crystal	space group	system	method	remark	result
MgMn2Te4	I41/amd	neutral Mn antisite on the Mg site, 28-atom simulation cell	DFT (PBEsol)	-	electronic density of states near the Fermi level (within about 0.4 eV) 0.679 states/eV per atom; DOS spin polarization near E_F 8.83 %; net magnetic moment of the simulation cell (spin only) 36.42 μ_B; maximum local spin moment 4.109 μ_B
Y3Ag8	C2/m	(110) surface plane, t_film = 7.6 Å	DFT (PBEsol)	doubtful: the cells may differ in a second way, such as a distortion that only some of them made, so their differences needn't come from the stated change	E_surf 1.04 J/m2